Simulation summary

- CaGeO₃ perovskite (Pnma), Cr incorporated on the Ge sublattice (CrGe), 1 in every 8 substituted: hybrid DFT (HSE06) cell length a 5.288 angstrom, unit-cell edge length b 7.437 angstrom, lattice constant c 5.255 angstrom, average bond length at the dopant site (6 nearest neighbors) 1.907 angstrom, ΔV/V (per-atom volumes) 0.082 %
- Pt6 Sc1 Zn1 (P4/mmm), Ga incorporated on the Zn sublattice (GaZn), 1 in every 4 substituted: DFT (r2SCAN) cell length a 3.948 angstrom, lattice constant c 7.837 angstrom, average bond length at the dopant site (12 nearest neighbors) 2.768 angstrom, ΔV/V (per-atom volumes) 0.164 %
- In1 Ta3 (P4/mmm): DFT (r2SCAN) cell length a 3.432 angstrom, lattice constant c 6.355 angstrom, mass density 14.59 g cm⁻³, ⟨dNN⟩ 2.868 angstrom, minimum nearest-neighbour distance 2.834 angstrom
- Ge1 Si5 (P6̄m2): hybrid DFT (HSE06) cell length a 3.857 angstrom, lattice constant c 19.11 angstrom
- Al2 Pt4 Ru1 (I4mm): DFT (r2SCAN) cell length a 2.775 angstrom, lattice constant c 27.02 angstrom, mass density 14.93 g cm⁻³, ⟨dNN⟩ 2.645 angstrom, average distance d_avg from Pt to the 12 nearest atoms 2.765 angstrom
- C3 N2 Ti6 (C2/m): DFT (r2SCAN) cell length a 5.278 angstrom, unit-cell edge length b 9.106 angstrom, lattice constant c 5.237 angstrom
- C1 Mn1 N2 (R3̄m), As incorporated on the N sublattice (AsN), 1 in every 16 substituted: DFT (r2SCAN) cell length a 3.390 angstrom, lattice constant c 14.47 angstrom, average distance from the impurity site to its closest neighbour 1.716 angstrom, ΔV/V (per-atom volumes) 5.346 %
- thortveitite (Sc2Si2O7) (C2/m), Ge substituting for Sc, 1 in 6: DFT (r2SCAN) cell length a 6.536 angstrom, unit-cell edge length b 8.499 angstrom, lattice constant c 4.670 angstrom, average bond length at the dopant site (6 nearest neighbors) 2.118 angstrom, ΔV/V (per-atom volumes) -0.461 %